Computed values

the decomposition of chemisorbed or physisorbed CH₃CH₂CH to surface-bound CH₃CH₂C and H on N/Ti-terminated TiN(100) was studied in harmonic transition-state theory on RPBE//rev-vdW-DF2, where its 200 °C forward rate constant, log10(k/s⁻¹) equals 3.2, its 300 °C forward rate constant, log10(k/s⁻¹) equals 4.9, its 400 °C forward rate constant, log10(k/s⁻¹) equals 6.2 and its log10(k_rev/s⁻¹) at 300 °C, per site at unit coverages equals 10.2. Cl-for-Ru substitution at the CSL interface of RuAl(110) and TiN(111) (Ti-terminated) (area per solute 1.64 nm², supercell with 13:21 surface cells, rotation angle 11.3°, in-plane strains in TiN of 1.7% and -1.2%) was studied in RPBE (remark: the same calculation in r2SCAN missed its lab check; an idealized interface, with no sites tried inside the TiN; the conductor would break within itself first), where its ΔW_sep per solute atom (Rice-Wang), solute on the RuAl fracture surface, negative for embrittlement equals -3.22 eV.